First-principles data

| Crystal | Symmetry | System | Functional | Remark | Result |
|---|---|---|---|---|---|
| bare Ir(111) | - | band of the antisymmetric C-H stretch of CH2 bonded to C and Ir (one mode per cell) at the reacting site after the step ZnEt2 → ZnEt* + Et*, 1.0 nm² cell | rev-vdW-DF2 | such values missed their lab check in r2SCAN+rVV10; the product may have lower forms | ν̃_harm 2979 cm^-1 |
| alpha-quartz SiO2 | P3221 | Al on Si's site next to Hf on Si's site, charge 0, C1 symmetry, local vibrational mode: the only one, mostly of atoms other than the defect's Al, in a phonon gap | RPBE at r²SCAN's lattice | its lab check passed, but had no case like this | ν_harm 968 cm^-1 |